Computed values

gaseous ScMe3⁺, doublet, cation of: trimethylscandium
functional: ωB97X-D3(BJ)
net atomic charge of scandium in the Hirshfeld scheme: 0.93 e
least positive Hirshfeld charge on one methyl ligand: -0.12 e
most positive Hirshfeld ligand charge q(CH3): 0.31 e
unpaired spin population on scandium from Hirshfeld analysis: 0.16
min. Hirshfeld spin on one Me ligand: 0.00
highest Hirshfeld-integrated spin density on a single methyl ligand: 0.83

gaseous ScCp2⁻, triplet, anion of: bis(cyclopentadienyl)scandium
functional: ωB97X-D3(BJ)
remark: a ground state's spin is unsure; more diffuse functions might bind the anion more; the ion is at best metastable
net atomic charge of scandium in the Hirshfeld scheme: -0.07 e
Hirshfeld (stockholder) charge per cyclopentadienyl fragment: -0.46 e
unpaired spin population on scandium from Hirshfeld analysis: 1.44
Hirshfeld spin population on each cyclopentadienyl ligand: 0.28

gaseous ScCl⁺, doublet, cation of: scandium monochloride
functional: ωB97X-D3(BJ)
net atomic charge of scandium in the Hirshfeld scheme: 1.16 e
net atomic charge of chlorine in the Hirshfeld scheme: -0.16 e
unpaired spin population on scandium from Hirshfeld analysis: 1.00
unpaired spin population on chlorine from Hirshfeld analysis: 0.00

gaseous ScCl2(SMe), name: dichloro(methanethiolato)scandium
functional: ωB97X-D3(BJ)
net atomic charge of scandium in the Hirshfeld scheme: 0.65 e
least positive chlorine partial atomic charge (Hirshfeld): -0.25 e
highest Hirshfeld charge on any Cl atom: -0.24 e
Hirshfeld charge on the methanethiolato ligand: -0.15 e